zinc-blende ZnSe [F-43m], vacancy of Se, net spin 0 μB at charge +2 and 1 μB at charge +1 / HISS (remark: one charge is never the lowest (negative U); one vibration describes it poorly; from an extrapolated curve; such values missed their lab check) / Huang–Rhys factor in charge state +1, starting from the geometry of charge state +2: 64
AlH(CH3)* → Al(CH3)* + H* on the Al-terminated NiAl(100) surface / harmonic transition-state theory on RPBE//rev-vdW-DF2 / log10(k1/s⁻¹), forward step, T = 200 °C: 9.9 / log10(k1/s⁻¹), forward step, T = 300 °C: 10.5 / log10(k1/s⁻¹), forward step, T = 400 °C: 10.9 / log10(k_rev/s⁻¹) at 300 °C, per site at unit coverages: 7.2
interstitial H at the coincidence interface of tetragonal MoSi2(110) with O-terminated α-quartz SiO2(0001), 1.59 nm² of interface per solute atom, surface cell ratio 9:7, relative rotation 19°, residual SiO2 strain 4.4% / 4% / PBEsol (remark: the same calculation in r2SCAN missed its lab check; an idealized interface, with no sites tried inside the SiO2; the partner has distorted; the conductor would break within itself first; the fracture surfaces are metastable; the bare oxygen-rich face may have a lower form) / Rice-Wang ΔW_sep per solute, solute retained on the cleaved MoSi2 surface (< 0 embrittling): -0.06 eV
C out-diffusion at the W(100) surface, θ_C = 1.2 nm⁻², IS: lowest subsurface minimum at depth ≤ 2.15 Å, FS: lowest on-surface minimum / r²SCAN+rVV10 on rescaled rev-vdW-DF2 geometries (remark: the same calculation in rev-vdW-DF2 missed its lab check) / effective barrier for the overall process, ZPE not included: 0.72 eV
clean (100) facet of TiN, ordered monolayer of the thiol C7H8S (R-SH → RS* + ½ H2, R = benzyl), surface density 3.74 molecules per nm², 1 in each cell / BEEF-vdW on rev-vdW-DF2 geometries (remark: not checked against measurements) / per-molecule reaction energy ΔEr (from the uncoated surface and gaseous reactant, ΔEr < 0 favorable): -1.17 eV / substrate work function before coating: 3.15 eV
fluorine-terminated m-HfO2(-111) with a F surface density of 18.3 nm⁻², ligand transfer F* + SiBr4 → Br* + SiFBr3, which hands Br to a top Hf atom (originally bonded to 5 F and 3 O), cell area 1.31 nm² / rev-vdW-DF2//r²SCAN+rVV10 (remark: r2SCAN+rVV10 missed its lab check on barriers; a higher saddle may lie on the way; a lower path may exist; the product has a lower form; the starting site has a lower form; the surface is metastable, as it has a lower form) / overall activation energy with desorption included, taken as the largest climb from any state to a later one: 1.52 eV
rearranged form of bare β-Si3N4(0001), after adsorbing 4.0 Cl per nm², reaction 1/2 Cl2(g) → Cl(surface), 1.50 nm² cell / HSE06//r²SCAN+rVV10 (remark: not checked against measurements; a rebuilt layer, which a real surface needn't reach; its edge-sharing tetrahedra may be unusually reactive) / mean differential reaction energy over the range from zero to this coverage: -2.25 eV / average reaction energy from 2.7 per nm² to this coverage: -2.64 eV
O2 adsorbed on clean zinc-blende ZnS(110), non-dissociative adsorption, θ = 0.82 nm⁻² / r²SCAN+rVV10 / distortion energy of the surface on adsorption: 0.01 eV / E_def(adsorbate): 0.00 eV / interaction energy (E_int) of the distorted fragments, adsorbate and surface: -0.21 eV / adsorption energy contribution from nonlocal vdW correlation: -0.10 eV / change in zero-point energy upon adsorption: 0.02 eV / highest harmonic ν̃ of the adsorbate: 1604 cm^-1
cubic rhodium [Fm-3m, cubic], atomic chlorine adsorbed on the (111) surface, unreconstructed stepped (332) surface, 12.3 Å wide terraces, close-packed B steps with triangular microfacets, Cl adsorbed in hcp hollows at the step every 8.0 Å, each bound to 1 edge Rh and 2 terrace Rh / PBEsol (remark: not checked against measurements; on a coarse k-mesh; may be a saddle) / relative energy ΔE with respect to the preferred site at the step: 0.26 eV
initially bare hexagonal La2O3(0001), after adsorbing 1.7 HBr per nm², removal of one surface atom as H2O(g), 1.20 nm² cell / HSE06//r²SCAN+rVV10 (remark: not checked against measurements; an upper bound) / minimum removal energy over the sites sampled, any ligands coming from the surface: 1.41 eV
amorphous In-Zn oxide (In:Zn = 1:2), Zn atom (bonded to 5 O; 3.22 Å from the defect) at an O vacancy (charge 0; the missing O was bonded to 2 In and 2 Zn; nearest metals In at 1.7 Å, Zn at 2.1 Å, Zn at 2.4 Å, In at 2.6 Å and Zn at 3.2 Å) / r2SCAN (remark: such values missed their lab check; a learned potential made the glass; it may ionize in a larger cell) / QCC C_Q for Zn-67: 29.6 MHz / quadrupolar asymmetry parameter ηQ: 0.06
Au diffusion along the coincidence interface of Rh(111) with Al-terminated α-Al2O3(0001), 3:1 coincidence cell, rotation angle 30°, Al2O3 strained by -2.2% and -2.2% / RPBE (remark: the same calculation in r2SCAN missed its lab check; an idealized interface; the cell's two interfaces act on each other across the thin layer) / total activation energy for diffusion along [-101]: 2.29 eV / total activation energy for diffusion along [1-21]: 2.29 eV / activation energy difference relative to bulk diffusion, along the easiest direction: -0.90 eV / activation enthalpy of s·δ·Dgb relative to volume diffusion, lowest-energy direction: -1.19 eV